First-principles data

compound & symmetry & case & method & remark & result \\
\hline
Th2Ge & I4/mcm & (110) surface & r2SCAN & - & E$_{surf}$ 1.45 J/m2 \\
BaMn$_{2}$O$_{3}$ & Immm & - & r²SCAN+U & - & theoretical bandgap energy 1.87 eV \\
MoS2: monolayer MoS2 with 2 C and 1 O added, and 2 S removed, structure 5191a3 & - & - & r2SCAN & - & energy relative to the starting structure -0.81 eV \\
YRhP(110) & P2$_{1}$3 & - & r2SCAN & - & ΔE$_{ads}$ of undissociated CH$_{4}$ at the r²SCAN level -0.29 eV; DFT-r2SCAN energy of side-by-side CH$_{4}$ dissociation products -0.12 eV \\
Mg$_{2}$HfTa$_{6}$O$_{11}$(0001) & P-3m1 & - & r2SCAN & - & E$_{surf}$ 1.75 J/m2 \\
TiN: the TiN(001) surface with 2 O and 1 H added, and 1 N removed, structure a7152b & - & - & our DFT code (PBEsol) & - & energy relative to the starting structure -0.37 eV \\
Cs$_{2}$Li$_{2}$Pt$_{3}$Ga$_{4}$(0001) & P-3m1 & - & PBE & - & work function φ 2.05 eV \\
Li$_{2}$NiO$_{3}$(111) & C2/m & spin-paired calculation & r2SCAN & - & E$_{surf}$ 1.67 J/m2 \\
LaMgPt & P-62m & - & r2SCAN & - & formation energy from the elements -0.96 eV per atom \\
Ag$_{2}$CdBr$_{4}$ & Imma & - & r2SCAN & - & formation energy from the elements -0.70 eV per atom \\
Pr$_{2}$ZnGeO$_{6}$ & R-3 & - & r2SCAN & - & formation energy from the elements -2.75 eV per atom \\
crystal of ZnTe grown at anion share 0.5 and a temperature of 700 °C, with arsenic doping of 10^17.9 per cm³ & - & - & our DFT code (r²SCAN) & an upper limit & log10 of the compensating charge concentration in cm⁻³ 12 \\
Cs$_{2}$Te & Pnma & - & r²SCAN+rVV10 & - & net spin moment 0.00 μB per atom \\
CdSb$_{2}$O$_{6}$ & P-31c & - & r²SCAN+rVV10 & - & net spin moment 0.00 μB per atom \\
Eu3O4Cl & I-4m2 & - & r2SCAN & - & ρ 6.20 g/cm³; atomisation energy per atom 5.38 eV per atom \\
NaLaO$_{2}$ & I4$_{1}$/amd & - & HSE06 & - & theoretical bandgap energy 4.63 eV \\
Sr$_{2}$MnFeO$_{6}$ & P3m1 & - & r²SCAN+U & - & formation energy from the elements -2.37 eV per atom \\
FeO2 & P42/mnm & - & r2SCAN & - & largest atomic magnetic moment 2.93 μ_B; μ_0M_s 0.00 T; FM stabilisation energy against the most favourable competing order -198 meV per magnetic atom \\
La$_{2}$ZnO$_{4}$ & Cmce & - & r2SCAN & - & ρ 6.88 g/cm³; energy above the lowest-energy combination of other phases 57 meV atom⁻¹; atomisation energy per atom 6.00 eV per atom \\
LuBi3(AsO4)4 & P-4m2 & - & r2SCAN & - & hole self-trapping energy 0.10 eV; hole polaron level depth (ε$_{pol}$ − E$_{VBM}$) 1.09 eV \\
ReIr(101) & Pmma & - & PBE & - & work function φ 4.75 eV \\
1H-CaAlSi(10-11) & - & - & r2SCAN & - & E$_{surf}$ 0.82 J/m2 \\
In knock-out event in InAs at −0.5% lattice strain & - & - & VASP (LDA) & - & displacement threshold energy 8.57 eV; critical electron energy for knock-on displacement 337 keV; Frenkel pair energy 3.59 eV; barrier to recombination 0.528 eV \\
H in Ir with 10000 ppm Ru at 480 °C and +0.75 GPa & - & - & PBE with harmonic transition-state theory and trapping & positive pressure is hydrostatic tension & log10(permeability, mol/(s·m·Pa^0.5)) -16.17 \\